DFT results

compound & space group & theory & maximum phonon frequency ω$_{max}$ at the Gamma point (no NAC) [cm-1] \\
\hline
Ti$_{3}$SnO$_{8}$ & P2/m, #10 & r2SCAN & 799 \\